Computed values

Formula & Space group & Case & Theory & Remark & Result \\
\hline
amorphous mixed oxide of indium, gallium and zinc in the atomic proportions 1:2:1 & - & O atom (bonded to 2 Ga and 2 Zn at 1.84 to 2.09 Å), defect-free quenched configuration #5 & r2SCAN & such values missed their lab check; a learned potential made the glass & quadrupole coupling C_Q of ¹⁷O -2.61 MHz; field-gradient asymmetry η 0.56 \\
Al$_2$O$_3$/GaN(0001) stack & - & Ga atom (bonded to 1 O at 1.89 Å and 3 N at 1.95 to 1.96 Å; 2.3 Å from the defect's centre; 0.7 Å into the GaN from the interface at the Ga face (0001) of GaN) at interstitial H (charge +1; 2.2 Å into the GaN from the interface at the Ga face (0001) of GaN) in a stack & HSE06 ΔSCF & atoms' shifts narrowly missed their lab check; one small model of the interface; the glass has partly ordered & core-level Ga 2p binding-energy shift (relative to the mean line inside the GaN without the defect) 0.86 eV \\
zinc-doped TiO$_2$ anatase with interstitial hydrogen (1 Zn in place of Ti and 2 H_int in 16 formula units) & - & space group P1, lowest-energy configuration sampled, fully relaxed at zero pressure, a ≤ b in the parent anatase frame, single domain, strain held fixed, 0 K & PBEsol & the same calculation in r2SCAN+rVV10 missed its lab check & permittivity between fields of ±1 MV/cm (along b) 62.7; polarization induced by 1 MV/cm (along b, in the stiffer sense) 5.14 μC/cm²; energy density stored at 1 MV/cm (along b, in the stiffer sense) 2.49 J/cm³; polarization induced by 1 MV/cm (along b, in the softer sense) 5.79 μC/cm²; energy density stored at 1 MV/cm (along b, in the softer sense) 2.87 J/cm³ \\
ferroelectric LiTaO$_3$ & #161 & cobalt substituting for lithium & r2SCAN with HSE06 band edges & less sure for a partly filled d or f shell; the host's gap is unsure; this method missed its lab check & transition level above valence band (+3/+2) 1.35 eV; transition level below conduction band (+3/+2) 4.08 eV; transition level above valence band (+2/+1) 2.48 eV; transition level below conduction band (+2/+1) 2.96 eV; transition level above valence band (+1/0) 4.09 eV; transition level below conduction band (+1/0) 1.34 eV \\
the aqueous cleavage of the Ge-N bond of GeF3-NHGe(OH)3 (a cluster model of the oxidised surface of a nitride of Ge) by HF & - & 3 further explicit waters, etchant at 1 mol/L, associative path & ωB97M-V/SMD//B3LYP-D4 & this method missed its lab check & Gibbs energy of the fourth intermediate relative to the separated reactants (adduct, 25 °C) -63.6 kJ/mol; Gibbs energy of the fifth transition state relative to the separated reactants (Ge-N breaks, 25 °C) -21.1 kJ/mol; Gibbs energy of the product complex relative to the separated reactants (25 °C) -65.8 kJ/mol \\
single Ti atom adsorbed on the Cu(100) surface at a biaxial tensile strain of 1.5% & - & - & transition-state theory on PBEsol with r2SCAN+rVV10's prefactor & not checked against measurements & rate per path of hopping in the easiest direction (25 °C) 940 s⁻¹; rate per path of hopping in the easiest direction (100 °C) 78000 s⁻¹; rate per path of hopping in the easiest direction (250 °C) 1.2e+07 s⁻¹; rate per path of hopping in the easiest direction (400 °C) 2e+08 s⁻¹ \\
HfO$_2$($\bar{1}$11) (monoclinic, fluorinated, F coverage 18.3 nm⁻²) & - & O atom (bonded to 2 O) of intact adsorbed O3, areal coverage of 0.76 per square nanometer & r2SCAN ΔSCF on r2SCAN+rVV10 geometries & not checked against measurements; the surface is metastable, as it has a lower form; less sure, as electrons probably drifted into a level that the hole pulls down; functionals disagree widely & core-level O 1s binding-energy shift (relative to O bonded to 2 O in gaseous O3) -2.17 eV; final-state (screening) part of the O 1s shift (relative to O bonded to 2 O in gaseous O3) -3.70 eV \\
Ir(CO)/Ir(100) adsorption system & - & - & RPBE//rev-vdW-DF2 & the same calculation in rev-vdW-DF2 missed its lab check & formation energy (against Ir(s), CH4(g), H2O(g) and H2(g)) 1.51 eV \\
glassy Ga$_2$O$_3$ & - & O atom (neighbours Ga at 1.84 Å (which has 4 O), Ga at 1.88 Å (5 O), Ga at 1.95 Å (6 O)), no defects, quench #6, broadening = 1 eV, energy calibrated to expt. ZnO peak & LAK with a full core hole on r2SCAN geometries & such values missed their lab check; a learned potential made the glass & onset of the O K-edge absorption (where the cross-section reaches 0.25 Mb) 533.03 eV; centroid of the O K-edge absorption (over 528 to 548 eV) 538.94 eV; peak energy of the O K-edge absorption (1st of 3 peaks) 535.1 eV; peak energy of the O K-edge absorption (2nd of 3 peaks) 536.8 eV; peak energy of the O K-edge absorption (3rd of 3 peaks) 538.1 eV \\
beta-Si$_3$N$_4$ & - & arsenic substituting for silicon, q = -3, As relaxed off-site to a vacancy–interstitial-like geometry, no electron–phonon scattering, defect density 1e20 cm⁻³, isotropic average & HSE06 (partly with r2SCAN force constants) + T-matrix and Boltzmann transport & the same calculation in r2SCAN missed its lab check on dopants that give free carriers; the defect's scattering is probably a little low; this method makes the pure crystal's conductivity far too high & lattice thermal conductivity at 300 K (free paths limited by boundaries to 20 nm) 14.9 W/(m K); lattice thermal conductivity at 300 K (free paths limited by boundaries to 100 nm) 24.7 W/(m K); lattice thermal conductivity at 300 K (free paths limited by boundaries to 1000 nm) 37.2 W/(m K) \\
amorphous In-Ga oxide (In:Ga = 1:5) & - & In atom (neighbours O at 2.12, 2.14, 2.14, 2.16, 2.22 and 2.43 Å; nearest metal Ga at 3.09 Å; 3.91 Å from the defect) at interstitial H (charge +1; as a hydroxyl; nearest metals Ga at 2.5 Å, Ga at 2.6 Å, In at 2.8 Å, Ga at 2.8 Å and Ga at 2.8 Å) & r2SCAN & such values missed their lab check, which had only other elements; a learned potential made the glass; includes a lasting rearrangement of the glass & quadrupole coupling C_Q of ¹¹⁵In 281 MHz; field-gradient asymmetry η 0.02 \\
WC & P-6m2 & Pt migration by the vacancy mechanism, on C's site, paired with a vacancy of C & r2SCAN & not checked against measurements; an upper bound; activation energies built on it missed their lab check & migration barrier (within the (001) plane) 4.19 eV; upper bound on the migration barrier (in all three dimensions) 5.02 eV; top of the highest hop in which the guest moves (above the lowest guest-vacancy pair) 1.74 eV \\
hydrogen ingress at the (10$\bar{1}$1) face of ruthenium & - & hydrogen at 1.5 atoms per nm², moving from its lowest energy minimum at depths up to 2.15 Å to its lowest at depths of 2.15 to 4.3 Å & BEEF-vdW on rescaled rev-vdW-DF2 geometries & the same calculation in rev-vdW-DF2 missed its lab check & overall barrier (without zero-point energy) 0.37 eV \\
bare Ge(100) slab with p(2×2) dimer buckling & - & F atom (bonded to C; F-C 1.34 Å; one of 2 alike) of intact adsorbed hexafluorobutadiene, areal coverage of 0.78 per square nanometer & r2SCAN on r2SCAN+rVV10 geometries & - & Bader charge of F (ground state) -0.66 e; Bader charge of F (with the core hole, counting its charge) 0.05 e; adsorbate's gain of Bader electrons with the core hole (which overstates the charge transfer) 0.28 \\
m-ZrO$_2$($\bar{1}$11) fluorinated to 18.0 F per nm² & - & reaction Zr(dmae)3* + F* → Zr vacancy + ZrF(dmae)3(g) (dmae = 2-dimethylaminoethoxide) at a top Zr atom (originally bonded to 6 F; already out on the surface, 6.4 Å from its lattice site), 1.33 nm² cell of a rebuilt version of the surface & ωB97M-V//r2SCAN+rVV10 & not checked against measurements; crowded by its periodic images; includes a rearrangement of the surface; the surface has many rebuilt forms, and lower ones may exist; the surface is metastable, as it has a lower form & desorption energy of the etch product 4.53 eV \\
amorphous In-Zn oxide (In:Zn = 1:2) & - & Zn atom (bonded to 4 O; 2.94 Å from the defect) at an O vacancy with one H 2.9 Å away (charge -1; as H on metal; the missing O was bonded to 4 Zn; the metals nearest to the vacant site are Zn at 1.5 Å, Zn at 1.6 Å, Zn at 1.8 Å, Zn at 2.3 Å and Zn at 3.2 Å) & r2SCAN & not checked against measurements; a learned potential made the glass; it may ionize in a larger cell; metals trap two of the electrons, and in HSE06 such forms are almost never as stable as charge +1; without the cell's charged background, about 0.2 eV higher per unit of positive charge; with the core hole its sign may differ & initial-state Zn 1s binding-energy shift (relative to its element's mean in the defect-free film) 0.05 eV; initial-state Zn 1s binding-energy shift (relative to the same atom without the defect) -0.08 eV \\
Si(100)-(2×1) surface made up of H–Si–Si–NH$_2$ dimers with all NH$_2$ groups on one side of the row & - & band of the C-H stretch of CH2 bonded to C and N (the higher in wavenumber of 2 such; 3 modes per cell) at the reacting site after the step N-H* + Hf(NEtMe)4 → N-Hf(NEtMe)3* + HNEtMe, cell covering 1.2 square nanometres & r2SCAN+rVV10 & not checked against measurements; the product may have lower forms & infrared intensity (per cell, field normal to the surface) 12 km/mol \\
α-quartz SiO2(0001) with 9.7 geminal silanols per nm², after 9.7 exchanges per nm² of OH for F & - & one impact of a neutral 50 eV Ar atom, incident along the normal, on a line that passes 1.19 Å from F 1.3 Å above the top and 1.39 Å from Si at the top, slab at 0 K, depths below the host's highest atom, negative above it & r2SCAN molecular dynamics & one trajectory, not a mean & kinetic energy of the slab (at 378.8 fs) 10.84 eV; kinetic energy of the slab (at 420.4 fs) 9.97 eV \\
ScAl & #221 & vacancy-mediated silicon diffusion, Al-site species + V_Al pair, chemical-potential range cut off by elemental precipitation or spontaneous vacancies, stability against other compounds not imposed & optB86b-vdW on r2SCAN geometries & the same calculation in r2SCAN missed its lab check; the whole cell distorts, so it may depend on the cell's size; an upper bound; diffusion in real samples may be far faster & activation energy of diffusion with equilibrium vacancies (Sc-rich) 2.75 eV; activation energy of diffusion with equilibrium vacancies (Al-rich) 3.70 eV \\
Cu$_2$O & #224 & vacancy–hydrogen complex (v$_\text{Cu}$–H$_\text{i}$), charge 0, C3v symmetry, local vibrational mode: the 2nd highest of 5, a bend or wag of H across its bond to O, 2-fold degenerate & r2SCAN & may depend on the cell's size and k-points & share of the mode's kinetic energy (on the defect's H) 0.96; share of the mode's kinetic energy (on an O 1.03 Å from the defect's H) 0.04 \\
near-interface V_Si at the polar faces of 4H-SiC under nitrided SiO$_2$ & - & 3.8 Å into the 4H-SiC from interface 2, the C face, (000-1), of 4H-SiC against nitrided SiO2, at a site bonded to 4 C & HSE06 & one site in one model & net spin moment (charge state -4) 0.00 μB; shortest distance across the vacancy, C-C (charge state -4) 3.29 Å \\
interstitial O near the interface in model 2 of a-SiO$_2$ on a-InGaZnO$_4$ & - & depth of 0.4 Å in amorphous SiO$_2$ from interface 2, 2 O neighbor(s) in charge state +2, 1 Si and 2 Zn neighbor(s) in charge state -2 & r2SCAN & one site in one model; includes a wider rearrangement of the stack; the same calculation in HSE06 missed its lab check & effective correlation energy U (charge 0) 0.03 eV \\
InP & - & niobium substituting for indium, charge +2, atom: In with 4 P at 2.54 to 2.66 Å, 4.2 Å from the defect & HSE06 ΔSCF on r2SCAN geometries & such values missed their lab check, which had only other elements; one k-point can split like atoms by about 0.3 eV & core-level In 3d binding-energy shift (relative to the perfect crystal) 0.55 eV \\
θ-Al$_2$O$_3$ & #12 & nitrogen–vacancy complex (N$_\text{O}$–v$_\text{O}$), charge 0, spin 1/2, on the O site with 3 Al at a mean 1.83 Å and the O site with 4 Al at a mean 1.93 Å, about Cs symmetry, nucleus: O with 3 Al at 1.75 to 1.87 Å, 3.41 Å from the atom with the most spin, mean of 2 alike & r2SCAN on HSE06 geometries & this charge is never the stable one; in a test radical the isotropic part was over 25% off the all-electron value & isotropic ¹⁷O hyperfine coupling a -9.15 MHz; axial ¹⁷O hyperfine coupling b (A∥ = a + 2b) -2.28 MHz \\
cubic BAs & #216 & iron substituting for boron, net spin moment: 5 μB for charge 0, 4 μB for charge -1 & DD-r2SCAN & the spin is unsure; such values missed their lab check & vertical emission energy if radiative (electron capture at charge 0) 1.17 eV; vertical photoionization energy (electron release from charge -1) 1.26 eV; vertical emission energy if radiative (hole capture at charge -1) 0.62 eV; vertical photoionization energy (hole release from charge 0) 0.71 eV \\
monoclinic ZrO$_2$ & #14 & carbon–titanium complex (C$_\text{O}$–Ti$_\text{Zr}$), charge -1, spin 1/2, on the O site with 4 Zr at a mean 2.21 Å, about C1 symmetry, nucleus: Ti with 6 O at 1.91 to 2.42 Å and 1 C at 1.99 Å, part of the defect, 1.99 Å from the atom with the most spin & HSE06 & not checked against measurements; this charge is never the stable one & quadrupole coupling eQVzz/h of ⁴⁷Ti -52.1 MHz; field-gradient asymmetry η 0.57 \\
the aqueous cleavage of the Si-O bond of SiF3-OSiH3 (a cluster model of SiO2) by water & - & 4 further explicit waters, in pure water, associative path & PBE0-D3(BJ)/SMD//B3LYP-D4 & this method missed its lab check; in ωB97M-V/SMD it lies below a neighboring minimum, so is no barrier from that side & Gibbs energy of the second transition state relative to the separated reactants (H transfer, 25 °C) 8.7 kJ/mol \\
splitting of surface-bound Co(CH$_2$CHCH$_2$)(CO)$_3$ into surface-bound Co(CH$_2$CHCH)(CO)$_3$ and H on the Co/Si-terminated (100) face of CoSi already carrying 5.1 adsorbed iodine atoms per square nanometer & - & 1.56 nm² of surface per periodic cell & RPBE//rev-vdW-DF2 & it binds differently on the clean surface & energy of the transition state less that on the clean surface, both relative to the gas 3.97 eV \\
the reaction MoHCp(CO)3* → MoH(cyclo[CCHCHCHCH])(CO)3* + H* on Mo(110) precovered with 11.4 O per nm² & - & 1.75 nm² cell & r2SCAN+rVV10//rev-vdW-DF2 & the same calculation in rev-vdW-DF2 missed its lab check on clean surfaces' barriers; the layer has a lower arrangement that the search missed; the barrier may be far too high, as the path may not begin at the reactant's lowest pose; it binds differently on the clean surface & energy of the transition state less that on the clean surface, both relative to the gas 3.27 eV \\
O absorbed interstitially just beneath the RuAl(110) surface with Al/Ru termination & - & energetically most favourable site 2.15–4.3 Å into the slab, at 1.3 O atoms per square nanometre & RPBE on rescaled rev-vdW-DF2 geometries & the same calculation in rev-vdW-DF2 missed its lab check on pure metals & absorption energy (O taken from gaseous H2O minus H2, negative if exothermic) 1.97 eV; energy relative to O on the surface 2.37 eV \\
MoSi$_2$ & #139 & antimony impurity atoms dissolved, Δμ$_i$ ≤ 0 and vacancy E$_f$ ≥ 0 as the only bounds on the rich limits, no limits from other compounds & PBEsol on r2SCAN geometries & the same calculation in r2SCAN missed its lab check; may not be converged with the cell's size; this route is in doubt & equilibrium activation energy of diffusion by Si vacancies, from its most stable site (Mo-rich) 1.77 eV; equilibrium activation energy of diffusion by Si vacancies, from its most stable site (Si-rich) 2.67 eV \\
amorphous mixed oxide of indium, gallium and zinc in the atomic proportions 10:1:1 & - & O atom (bonded to 3 In; 2.90 Å from the defect) at an O vacancy with one H 2.7 Å away (charge -1; as H on metal; the missing O was bonded to 3 In; the metals nearest to the vacant site are Ga at 1.6 Å, In at 2.1 Å, In at 2.1 Å, In at 2.2 Å and In at 3.9 Å) & r2SCAN & such values missed their lab check; a learned potential made the glass; it may ionize in a larger cell; metals trap two of the electrons, and in HSE06 such forms are almost never as stable as charge +1 & quadrupole coupling C_Q of ¹⁷O 4.34 MHz; field-gradient asymmetry η 0.45 \\